Simulation summary

AlHMe2 adsorbed on Ir(111), with a quarter layer of O in fcc hollows (2×2) (coverage 0.98 per nm², reacted: split into AlCH3 (on Ir and O), H (on Ir) and CH3 (on O), 1 Al-H and 1 Al-C bonds opened) was studied in r2SCAN+rVV10, where its summed Bader charge over the original adsorbate atoms equals 1.99 e and its adsorbate-induced work function change equals -0.73 eV.

a pair of neutral Ar and Tc atoms in vacuum (lowest electronic state found, head-on collision, by centre-of-mass energy) was studied in scalar-relativistic r2SCAN (remark: not checked against measurements), where its distance of closest approach at 1000 eV equals 0.560 Å and its distance of closest approach at 3000 eV equals 0.3831 Å.